Calculated properties

Within bond-order (force field), orthorhombic Cd1 Te2 Zn1 (Pmc2$_{1}$, orthorhombic) is found to have a ΔE$_{mix}$ vs. P63mc CdTe and P63mc ZnTe of 2.101 meV per atom.

Within r2SCAN meta-GGA, Zn3CdTe4 (P63mc) (remark: doubtful: it includes the strain energy of another functional's geometry) is found to have a ΔE$_{mix}$ vs. P63mc CdTe and P63mc ZnTe of 7.622 meV per atom.